DFT results

With RPBE, we obtain for H at the coincidence interface of Ru(0001) with Ti-terminated TiN(111) (one solute atom per 1.01 nm², matched at 16:13 surface cells, rotated by 13.9°, TiN strained by 0.3% and 0.3%) (remark: the same calculation in r2SCAN missed its lab check; an idealized interface, with no sites tried inside the TiN; the conductor would break within itself first) a Rice-Wang change in cleavage work per impurity atom (negative when embrittling), impurity left on the TiN side of the cleaved interface of -1.09 eV.
With LAK on r2SCAN geometries, we obtain for an O atom (bonded to 4 Zn; to 1 In and 3 Zn without the defect; 3.00 Å from the defect) at an O vacancy holding one H (charge -1; as H on metal; the missing O was bonded to 1 Ga and 3 Zn; nearest metals Ga at 1.7 Å, Zn at 2.0 Å, Zn at 2.5 Å, Zn at 2.6 Å and Zn at 3.3 Å) in non-crystalline In–Ga–Zn oxide with [In]:[Ga]:[Zn] = 1:1:4 (remark: such values missed their lab check; a learned potential made the glass; it may ionize in a larger cell; metals trap two of the electrons, and in HSE06 such forms are almost never as stable as charge +1; includes a lasting rearrangement of the glass) a ¹⁷O C_Q of 3.15 MHz.
Calculations on a pair made of O replacing C and a vacant C site (OC–VC) in 4H-SiC (4H polytype, charge -1, spin 1/2, on the hexagonal site of C and the quasi-cubic site of C, about Cs symmetry, nucleus: C with 4 Si at 1.88 to 1.97 Å, 4.01 Å from the atom with the most spin, mean of 2 alike) with DD-PBE0 on HSE06 geometries yield a ¹³C Fermi contact term a of 36.3 MHz, a dipolar part of the ¹³C hyperfine interaction, (A∥ − A_iso)/2 of 2.48 MHz and a local spin population from Voronoi analysis of 0.036 electrons.
Calculations on trigonal Ti6O (P-31c, no. 163) (cell and coordinates from the r²SCAN meta-GGA) with LAK yield an average Fermi velocity of 2.50 ×10⁵ m/s.
With harmonic transition-state theory on optB88-vdW//rev-vdW-DF2, we obtain for dissociation of adsorbed CH3CNHCH2 into adsorbed CH3CNCH2 and an adsorbed H atom on Ni-terminated δ-Ni2Si(100) (axes b < a < c) (remark: the same calculation in rev-vdW-DF2 missed its lab check on barriers) a log10 of the forward rate coefficient in s⁻¹ at 200 °C of -0.2, a log10 of the forward rate coefficient in s⁻¹ at 300 °C of 2.1, a log10 of the forward rate coefficient in s⁻¹ at 400 °C of 3.7 and a 300 °C reverse rate constant per site at unit coverages, log10(k/s⁻¹) of 3.1.
With PBE0-D3(BJ)//ωB97X-D3(BJ), we obtain for the gas-phase dissociative ionization e⁻ + TiH2F2 → TiHF2 + H⁺ + 2 e⁻ (remark: not checked against measurements) a thermodynamic energy threshold E_thr at 0 K of 15.91 eV.
Calculations on the gas-phase dissociative ionization e⁻ + C2F5CN → CF3CFCN⁺ + F + 2 e⁻ (parent molecule: pentafluoropropionitrile) with B2GP-PLYP-D3(BJ)//ωB97X-D3(BJ) (remark: this method's mean absolute error is over its lab check's limit) yield a thermodynamic energy threshold E_thr at 0 K of 14.67 eV.
Calculations on wurtzite AlN with Mg on 8.33% of the cation sites and Ti on 8.33% of the cation sites ((0001) film at -2% biaxial strain, one quasi-random Al40Mg4Ti4N48 cell) with PBEsol (remark: not checked against measurements) yield a √(C_33^D/ρ) of 10.37 km s⁻¹.